{"compound": "HgAg2Br4", "space_group": "P-42m", "method": "DFT-r2SCAN", "density [g/cm³]": 5.42, "energy above competing phases [meV/atom]": 34, "cohesive energy [eV/atom]": 2.12}